DFT results

Calculations on an O vacancy near the interface of amorphous La2O3 on amorphous HfO2 (0.5 Å into the amorphous La2O3 from interface 1, total charge +1, reaction: H in the O vacancy → the vacancy + H on a nearby anion) with HSE06 + transition-state theory with a kT/h prefactor (remark: one path at one site in one model; not checked against measurements) yield a log10 of the zero-point-corrected forward rate per second (at 125 °C) of -26.3, a log10 of the zero-point-corrected forward rate per second (at 400 °C) of -10.0, a log10 of the zero-point-corrected reverse rate per second (at 125 °C) of 8.4 and a log10 of the zero-point-corrected reverse rate per second (at 400 °C) of 10.5.

With DD-RSH-CAM, we obtain for a Ta dopant on a Ge site in alpha-GeSe (remark: spin-orbit coupling matters here, and is left out; less sure for a partly filled d or f shell; a charge may not be stable) a transition level above valence band (-1/-2) of 1.29 eV and a transition level below conduction band (-1/-2) of 0.00 eV.

With DFT-PBEsol, we obtain for a single Ru adatom on Ru(0001) at −3% biaxial strain (remark: not checked against measurements; functionals disagree on its spin) a hopping diffusion barrier in the easiest direction of 0.448 eV.

With HSE06 on r2SCAN geometries, we obtain for an O atom (bonded to 3 In and 1 Ga; 3.45 Å from the defect) at an O vacancy (charge 0; the missing O was bonded to 1 In, 1 Ga and 2 Zn; nearest metals Zn at 1.5 Å, Ga at 1.7 Å, In at 1.9 Å, Zn at 2.6 Å and Zn at 3.6 Å) in amorphous In-Ga-Zn oxide (In:Ga:Zn = 2:1:2) (remark: such values missed their lab check; a learned potential made the glass) a quadrupole coupling C_Q of ¹⁷O of 2.42 MHz.

With RPBE//r2SCAN+rVV10, we obtain for the reaction SiHCl(g) + H* → SiH2Cl* (insertion in a surface bond) at a surface Si atom on H-covered 4H-SiC(11-20) (1.07 nm² cell) (remark: not checked against measurements) an adsorption energy before reaction (negative if bound) of -0.21 eV and a reaction energy (from the separated reactants to the product) of -1.37 eV.

With ωB97M-V without VV10//ωB97X-D3(BJ), we obtain for gaseous IrF2Cl2 (name: dichlorodifluoroiridium) (remark: not checked against measurements) a mean static electronic polarizability of 11.8 Å³.

Calculations on wurtzite-type AlN with lanthanum substituted on 16.7% of the cation sites ((0001) film at +3% biaxial strain, one quasi-random Al40La8N48 cell) with r2SCAN+rVV10 (remark: not checked against measurements) yield a static permittivity perpendicular to c (at fixed strain) of 11.97 and a static permittivity along c (at fixed strain) of 13.62.

Calculations on the gas-phase dissociation ZnCl(OH) → ZnCl + OH with CCSD(T)//ωB97X-D3(BJ) (remark: not checked against measurements) yield a bond dissociation energy at 0 K of 4.29 eV.

Calculations on O_i defect in amorphous In-Ga-Zn oxide, cation ratio In:Ga:Zn = 1:4:1 with HISS (remark: a learned potential made the glass; not checked against measurements, and a related check on crystals missed) yield a standard deviation over sites of the transition level (0/-2) of 0.28 eV and a standard deviation over sites of the transition level above valence band (0/-2) of 0.36 eV.

With ωB97M-V without VV10//ωB97X-D3(BJ), we obtain for gaseous NHSiMe3 (name: trimethylsilylaminyl radical) (remark: not checked against measurements) a mean static electronic polarizability of 10.8 Å³.

Calculations on gaseous Ir(acac)2⁺ (triplet, cation of: bis(acetylacetonato)iridium) with ωB97X-D3(BJ) yield a zero-point energy of 6.209 eV.

Calculations on the open step along [1-100] on the (0001) surface of Co (P63/mmc) (unreconstructed, one layer high, from the vicinal (11-28) surface with terraces 4.9 Å wide, mean of two alternating steps) with LDA on rescaled PBEsol geometries (remark: the same calculation in r2SCAN+rVV10 missed its lab check) yield a step formation energy per period of 976 meV and a step formation energy per length of 231.9 meV/Å.